Simulation summary

According to r²SCAN+rVV10, a shorted Hf₀.₅Zr₀.₅O₂-based FeCAP (Pca21 phase, (111) orientation) with Rh(111) electrodes (10 cation planes thick, ordered alloy, fcc Rh strained to fit the film, abrupt single-domain model, polarization counted from cubic fluorite, at the interface that the polarization points away from) (remark: not checked against measurements) has a number of contacts per unit area between film O and electrode Rh atoms of 8.8 per nm², a minimum distance between O in the film and Rh in the electrode of 1.98 angstrom, an average O(film)–Rh(electrode) contact distance of 2.12 angstrom, a number of contacts per unit area between film Zr and electrode Rh atoms of 17.7 per nm², a minimum distance between Zr in the film and Rh in the electrode of 2.93 angstrom and an average Zr(film)–Rh(electrode) contact distance of 3.46 angstrom.